{"compound": "low-cristobalite SiO₂(101) (single-silanol coverage: 4.9 nm⁻²)", "system": "gain peak (mostly the O-H stretch of hydrogen-bonded OH bonded to Si) in the infrared difference spectrum (after less before, reacting groups only, field normal to the surface, 20 cm-1 line width) of the step O-Hf(C5H5)(NMe2)(OH)* + H2O → O-Hf(C5H5)(OH)2* + HNMe2 (earlier: HfCp(NMe2)3 binds at O-H and loses NMe2 as HNMe2, then H2O replaces the grafted group's NMe2 with OH, releasing HNMe2), 1.6 nm² surface cell", "method": "r2SCAN+rVV10", "remark": "such values missed their lab check in r2SCAN+rVV10; the product may have lower forms", "harmonic normal-mode frequency [cm-1]": 3374}
{"compound": "NF₃ adsorbed on hydroxylated m-HfO₂(001), 7.6 bridging OH nm⁻²", "system": "coverage 0.95 per nm², reacted: split into NO (with O from the surface, on O) and 3 × F (on Hf), 3 F-N bonds opened", "method": "RPBE-D3//r2SCAN+rVV10", "remark": "not checked against measurements; other products may be lower", "reactive chemisorption energy, gas-phase reference (negative = exothermic) [eV]": -5.00}